DFT results

Substitutional As on the Si site paired with substitutional N on the C site in 4H-SiC (4H polytype, charge +1, spin 1/2, on the hexagonal site of C and the quasi-cubic site of Si, about Cs symmetry, nucleus: C with 4 Si at 1.86 to 1.90 Å, 4.67 Å from the atom with the most spin, mean of 2 alike) was studied in r2SCAN on HSE06 geometries (remark: in a test radical the isotropic part was over 25% off the all-electron value), where its isotropic ¹³C hyperfine coupling a equals 15.3 MHz and its axial ¹³C hyperfine coupling b (A∥ = a + 2b) equals 1.09 MHz.
Within LAK + Boltzmann transport with a constant mean free path, Li$_2$BaMg$_2$Ge$_2$ in R$\bar{3}$m (at the r2SCAN equilibrium geometry) (remark: not checked against measurements; its Fermi surface is small, so slight doping could change this greatly) is found to have a transverse orbital magnetoresistance Δρ/ρ (averaged over three axes, with field times mean free path at 100 T nm) of 6.8 %, a transverse orbital magnetoresistance Δρ/ρ (averaged over three axes, with field times mean free path at 1000 T nm) of 280 %, a longitudinal orbital magnetoresistance Δρ/ρ (averaged over three axes, with field times mean free path at 100 T nm) of 2.4 % and a longitudinal orbital magnetoresistance Δρ/ρ (averaged over three axes, with field times mean free path at 1000 T nm) of 32 %.
Within PBE0-D3(BJ)//ωB97X-D3(BJ), the electron-induced cleavage of a free Y(SiH$_3$)$_3$ molecule into neutral Y(SiH$_3$)$_2$, the SiH$_3$⁺ fragment ion and 2 outgoing electrons (remark: not checked against measurements) is found to have a thermochemical threshold energy at 0 K of 10.60 eV.
Within detailed balance with unit sticking on RPBE//rev-vdW-DF2, BCl$_3$ on the (110) surface of tungsten (remark: the same calculation in rev-vdW-DF2 missed its lab check on binding energies) is found to have a log10 of the desorption rate constant in s⁻¹ (200 °C) of 7.8, a log10 of the desorption rate constant in s⁻¹ (300 °C) of 9.3 and a log10 of the desorption rate constant in s⁻¹ (400 °C) of 10.3.
F trapped at a vacancy of Si in CoSi in P2$_1$3 was studied in r2SCAN+rVV10 on rescaled r2SCAN geometries (remark: not checked against measurements), where its log10 of the vacancies per host atom needed to trap half of the F (100 °C) equals -48.2, its log10 of the vacancies per host atom needed to trap half of the F (400 °C) equals -27.0 and its log10 of the vacancies per host atom needed to trap half of the F (800 °C) equals -17.2.
Within r2SCAN ΔSCF on r2SCAN+rVV10 geometries, an F atom (in F3S; bonded to S; one of 3 alike) of reacted SF6 (split into F3S (on Rh) and 3 × F (on Rh)) on uncovered (111) face of rhodium (adsorbate coverage of 1.01 per nm²) (remark: its lab check passed, but had no case like this; other products may be lower) is found to have a core-level F 1s binding energy (from the Fermi level, calibrated to one measured line) of 685.98 eV.
The reaction tBuCOOH → C5H9O2* + H* (by C-H scission; tBuCOOH = pivalic acid) on bare Ru(0001) (1.01 nm² cell, gas at 10 Pa) was studied in transition-state theory on r2SCAN+rVV10 (remark: this method missed its lab check on sticking probabilities; assumes that the H is carried off; with estimated vibrations), where its log10 of the net rate per site in s⁻¹, ignoring competing reactions (150 °C) equals 4.1, its log10 of the net rate per site in s⁻¹, ignoring competing reactions (250 °C) equals 4.2, its log10 of the net rate per site in s⁻¹, ignoring competing reactions (350 °C) equals 3.7 and its log10 of the net rate per site in s⁻¹, ignoring competing reactions (450 °C) equals 3.3.
a 5-layer stack of MoS2 in AbA BcB CbC AcA CaC stacking (sites lettered from the bottom, anions in capitals) was studied in DFT (LDA) (remark: not checked against measurements; the LDA lacks long-range dispersion), where its interlayer binding energy (per interface) equals 12.73 meV/Å².
Mg at the Σ3 (111)[1-10] symmetric tilt grain boundary in bcc Mo (substituting on the most open Mo site, one solute atom per 0.69 nm²) was studied in DFT (r2SCAN) (remark: this method missed its lab check), where its segregation energy from a substitutional site in bulk Mo (negative if bound) equals -0.64 eV.
Within DFT (r2SCAN), Sn replacing Ga, plus added H, near the interface of an amorphous Al$_2$O$_3$ layer on amorphous InGaZnO$_4$ (z = 2.5 Å into amorphous InGaZnO$_4$, with z = 0 at interface 1) (remark: one site in one model; includes a wider rearrangement of the stack; not checked against measurements) is found to have a binding energy (positive if bound) relative to a free H atom (Fermi level at the VBM of amorphous InGaZnO4) of 4.62 eV, a binding energy (positive if bound) relative to a free H atom (Fermi level at mid-gap of amorphous InGaZnO4) of 3.86 eV and a binding energy (positive if bound) relative to a free H atom (Fermi level at the CBM of amorphous InGaZnO4) of 3.11 eV.
Within DFT (r2SCAN), the N interstitial in low quartz (SiO$_2$) (charge +1, C1 symmetry, local vibrational mode: the only one, mainly a stretch of O-N) (remark: its lab check passed, but had no case like this) is found to have a harmonic wavenumber of 1596 cm-1, a harmonic wavenumber (¹⁵N in place of ¹⁴N at the defect's N) of 1568 cm-1 and a harmonic wavenumber (¹⁸O in place of ¹⁶O at an O 1.21 Å from the defect's N) of 1553 cm-1.
Within r2SCAN+rVV10, a parallel bilayer of SnS2 in AbC CaB stacking (sites lettered from the bottom, anions in capitals) (remark: not checked against measurements) is found to have an energy relative to AbC AbC stacking of 73.25 meV per unit cell and an interlayer spacing between the facing atomic planes of 3.775 Å.
Within LAK + defect scattering theory, the C interstitial in Ta in Im$\bar{3}$m is found to have a residual resistivity in the dilute limit of 5.81 μΩ cm per at.%.
Within HSE06 + transition-state theory with a kT/h prefactor, missing O atom near the interface of an Al$_2$O$_3$ film on GaN(0001) (2.7 Å into the amorphous Al2O3 from interface 1, the Ga face, (0001), of GaN against Al2O3, total charge 0, reaction: the O vacancy + H2 → 2 H on its cations) (remark: one path at one site in one model; not checked against measurements) is found to have a log10 of the zero-point-corrected reverse rate per second (at 125 °C) of -7.4 and a log10 of the zero-point-corrected reverse rate per second (at 400 °C) of 1.1.
Within PBEsol on HSE06 geometries, the model's 78 C atoms bonded to four Si in the 4H-SiC in a stack of nitrided SiO$_2$ on the 4H-SiC{0001} faces (remark: atoms' shifts narrowly missed their lab check; one small model of the interface) is found to have a mean initial-state C 1s binding-energy shift (relative to the mean line inside the 4H-SiC) of 0.01 eV, a lowest initial-state C 1s binding-energy shift (relative to the mean line inside the 4H-SiC) of -1.41 eV and a highest initial-state C 1s binding-energy shift (relative to the mean line inside the 4H-SiC) of 1.09 eV.
A Zn atom (neighbours O at 1.86, 1.98 and 2.05 Å; nearest metal Ga at 2.76 Å; 1.9 Å from the defect) at an O vacancy (charge +1; the missing O was bonded to 2 Ga and 1 Zn; nearest metals Ga at 1.7 Å, Zn at 1.9 Å, In at 2.8 Å, Ga at 2.8 Å and In at 3.4 Å) in a-InGaZnO$_4$ was studied in LAK on r2SCAN geometries (remark: not checked against measurements; a learned potential made the glass; the isotropic part lacks core polarization; this form is never the stable one in HSE06), where its isotropic ⁶⁷Zn hyperfine coupling equals 108 MHz, its principal ⁶⁷Zn hyperfine value (smallest in size) equals 95.0 MHz, its principal ⁶⁷Zn hyperfine value (middle in size) equals 101 MHz and its principal ⁶⁷Zn hyperfine value (largest in size) equals 129 MHz.
an unsupported ($\bar{1}$11) nanosheet comprising 5 cationic layers of m-Hf$_{0.5}$Zr$_{0.5}$O$_2$ (P21/c) (cations ordered in alternating Hf and Zr planes, 3 H$_2$O per surface, in-plane cell area 44 Å²) was studied in r2SCAN+rVV10 (remark: not checked against measurements; sensitive to the arrangement of H; the k-mesh can miss a band edge), where its electron affinity (from the bulk band edge, mean of both faces) equals 1.88 eV.
Within r2SCAN on HSE06 geometries, the O interstitial in beta-Si$_3$N$_4$ (charge -1, spin 1/2, about Cs symmetry, nucleus: O with 1 Si at 1.76 Å, part of the defect and with the most spin) (remark: this charge is never the stable one) is found to have a quadrupole coupling eQVzz/h of ¹⁷O of -11.5 MHz and a net spin on the atom (in its Voronoi cell) of 0.733 electrons.
The C interstitial in β-Ga$_2$O$_3$ in C2/m (total spin moment of 0 μB in the +2 charge state and 1 μB in the +1 charge state) was studied in hybrid DFT (HSE06) (remark: one charge is never the lowest (negative U)), where its transition level above valence band (+2/+1) equals 3.77 eV and its transition level below conduction band (+2/+1) equals 0.44 eV.
the gas-phase dissociation Hf(NMe2)(OEt)⁻ → Hf(NMe2) + OEt⁻ was studied in ωB97M-V//ωB97X-D3(BJ) (remark: not checked against measurements; more diffuse functions might bind the anion more), where its dissociation energy at 0 K equals 3.54 eV.
Within r2SCAN on HSE06 geometries, a vacant Sn site paired with the H interstitial in rutile SnO$_2$ (charge -2, spin 1/2, about C1 symmetry, nucleus: Sn with 6 O at 2.05 to 2.08 Å, 4.0 Å from the atom with the most spin) (remark: the isotropic part lacks core polarization) is found to have an isotropic ¹¹⁹Sn hyperfine coupling a of 29.3 MHz and an axial ¹¹⁹Sn hyperfine coupling b (A∥ = a + 2b) of -0.40 MHz.
the rupture of the Si–F bond in SiH$_3$-F by hydrolysis in aqueous medium with HF as promoter (3 additional explicit water molecules, 1 M etchant, associative pathway, not the lowest path found) was studied in ωB97M-V/C-PCM//B3LYP-D4 (remark: this method missed its lab check), where its Gibbs energy barrier at 25 °C (largest rise from the reactants or any minimum reached first) equals 74.2 kJ/mol.
The reaction Zr* + 2 BF3(g) → [2 B in Zr's place, with 2 F adsorbed]* + ZrF4(g) at a top Zr atom (originally bonded to 6 O) on clean ($\bar{1}$11) facet of m-ZrO$_2$ (1.33 nm² supercell) was studied in HSE06-D3(BJ)//r2SCAN+rVV10 (remark: not checked against measurements), where its reaction energy of the conversion equals -1.74 eV.
the antiphase boundary on (0 0 1) with displacement vector 1/2[1 -1 0] in L12 Al3Sc was studied in DFT (r2SCAN) (remark: not checked against measurements), where its antiphase boundary energy equals 0.372 J/m².
The reaction Si2H6(g) → SiH3* + SiH3* (dissociative adsorption) at two neighbouring atoms of a step's edge (bare Si and bare Si) on otherwise H-covered Si(001)-2×1 with unrebonded SB steps (4.73 nm² cell) was studied in transition-state theory on r2SCAN+rVV10 (remark: this method missed its lab check on barriers; a spin crossing wasn't calculated; its electronic state is in doubt), where its log10 of the rate constant of crossing the barrier in s⁻¹ (from the adsorbed state, 800 °C) equals 8.6 and its log10 of the rate constant of crossing the barrier in s⁻¹ (from the adsorbed state, 1000 °C) equals 9.2.
Within rev-vdW-DF2, solid W(C8H10NO)2O2 (C8H10NO has SMILES CC(C)([O-])c1ccccn1) (molecular solid, SG Pbca, 8 f.u./cell) is found to have a density of 1.853 g/cm³, a shortest lattice constant of 14.387 Å, a middle lattice constant of 14.604 Å and a longest lattice constant of 16.658 Å.
Within r2SCAN+rVV10, an O atom (bonded to C; one of 10 alike) of gaseous dimanganese decacarbonyl (Mn2(CO)10) (isolated molecular species) is found to have a bond length O-C of 1.14 Å.
Within HSE06 on r2SCAN geometries, an O atom (bonded to 2 Ga and 1 Zn; 2.33 Å from the defect) at interstitial H (charge -1; as a hydroxyl; nearest metals Ga at 2.3 Å, Zn at 2.4 Å, Ga at 2.5 Å, Ga at 2.6 Å and Ga at 2.7 Å) in a-Ga-Zn-O (cation ratio Ga:Zn = 5:1) (remark: such values missed their lab check; a learned potential made the glass; metals trap two of the electrons, and in HSE06 such forms are almost never as stable as charge +1; includes a lasting rearrangement of the glass) is found to have a quadrupole coupling C_Q of ¹⁷O of 6.14 MHz.
TS2 for Si–N bond cleavage in Si(NH$_2$)(OH)$_2$–NH$_2$ (silicon nitride cluster model) by OH⁻ in water (3 further explicit waters, etchant at 1 mol/L, associative path; at this point: H transfer) was studied in B3LYP-D4/C-PCM, where its Si-N distance (bond to the leaving group) equals 1.756 Å and its magnitude of the imaginary frequency equals 827 cm-1.
polar orthorhombic (Pca21) Hf$_{0.25}$Zr$_{0.75}$O$_2$ with Ba on 6.25% of the cation sites and compensating vacancies on 3.12% of the O sites (zero stress, one Zr$_{23}$Hf$_7$Ba$_2$O$_{62}$ special quasirandom structure (SQS)) was studied in r2SCAN+rVV10, where its mean Bader charge of Ba equals 1.54 e, its mean Bader charge of Zr equals 2.68 e, its mean Bader charge of Hf equals 2.72 e and its mean Bader charge of O equals -1.35 e.
CH$_3$C(C)OH adsorbed on Ru/Si-terminated CsCl-type RuSi(110) was studied in rev-vdW-DF2 (remark: this method missed its lab check), where its formation energy (against CH4(g), H2O(g) and H2(g)) equals 3.10 eV.
Within RPBE ΔSCF on r2SCAN+rVV10 geometries, a surface Ir atom (bonded to 9 Ir, and to N of the adsorbate; 0.1 Å above the adsorbate-free surface's top heavy atom) beside intact adsorbed HNMe2 on uncovered (111) face of iridium (adsorbate coverage of 0.98 per nm²) (remark: its lab check passed, but had no case like this) is found to have a core-level Ir 4f7/2 binding energy (from the Fermi level, calibrated to one measured line) of 60.68 eV and a core-level Ir 4f7/2 binding-energy shift (relative to the substrate's own line) of -0.13 eV.